Simulation summary

Crystal & Space group & System & Theory & Remark & Result \\
\hline
LaMn4O(BO3)3 & Cm & (010) surface, ending in O over B & r2SCAN+U & - & E − E_VBM of occupied surface states 0.46 eV; onset of empty surface states below the bulk CB edge 0.46 eV; scalar surface stress ½ Tr f (positive if tensile) -1.5 N/m \\
YCuS₂ & Pnma & Cr on the Cu site & DD-RSH-CAM & - & (+1/0) defect level above the top of the valence band 1.55 eV; (+1/0) defect level below the bottom of the conduction band 1.55 eV \\
ZnSn₂O₅ & Cmcm & Sn vacancy, under the most favorable growth conditions for the defect & r2SCAN with HSE06 band edges & further charges may be stable & formation energy at the VBM for charge state +2 4.83 eV; formation energy at the VBM for charge state +1 5.20 eV; formation energy at the VBM for charge state 0 5.85 eV; formation energy at the VBM for charge state -1 7.77 eV; formation energy at the VBM for charge state -2 9.72 eV; formation energy at the VBM for charge state -3 11.72 eV \\
cubic Y₂O₃ & Ia-3 & complex of Si on the Y site and N on the O site & DFT-HSE06 & - & (+4/+3) defect level above the top of the valence band 1.65 eV; (+4/+3) defect level below the bottom of the conduction band 4.00 eV; (+3/+2) defect level above the top of the valence band 1.96 eV; (+3/+2) defect level below the bottom of the conduction band 3.70 eV; (+2/+1) defect level above the top of the valence band 2.03 eV; (+2/+1) defect level below the bottom of the conduction band 3.63 eV \\
Heusler Co₂FeGa & - & (111)-oriented surface, top layer half a layer of Ga, then Co & DFT-r2SCAN & - & outward shift δz of outer Ga atoms with respect to mid-slab -0.09 Å \\
Ru₂HfSi & Fm-3m & (110)-oriented surface, top layer Ru₂HfSi, then Ru₂HfSi & DFT-r2SCAN & - & scalar surface stress ½ Tr f (positive if tensile) 4.6 N/m \\
wadeite (K₂ZrSi₃O₉) & - & Al on the Zr site & r2SCAN with HSE06 band edges & further charges may be stable & zero-phonon line for electron capture in charge state 0 4.52 eV; Franck-Condon shift d_FC for capture of an electron by a center of charge 0 1.75 eV; average phonon energy ⟨ħω⟩ for electron trapping at a defect of charge 0 81 meV; Huang–Rhys factor (lower bound) for electron capture in the 0 charge state 21.7; classical activation energy for non-radiative electron capture by a centre of charge 0 1.10 eV; photoluminescence peak energy for radiative recombination of a conduction-band electron with the defect in charge state 0 2.77 eV \\
monoclinic HfO₂ & - & complex of the O vacancy and C on the O site & DFT-r2SCAN & - & binding energy of the complex (positive means attraction) for C_O⁺² + V_O⁺² ⇌ (C_O-V_O)⁺⁴ 0.16 eV; binding energy of the complex (positive means attraction) for C_O⁻² + V_O⁺² ⇌ (C_O-V_O)⁰ 1.97 eV; binding energy of the complex (positive means attraction) for C_O⁻² + V_O⁺¹ ⇌ (C_O-V_O)⁻¹ 1.09 eV; binding energy of the complex (positive means attraction) for C_O⁻² + V_O⁰ ⇌ (C_O-V_O)⁻² 0.30 eV \\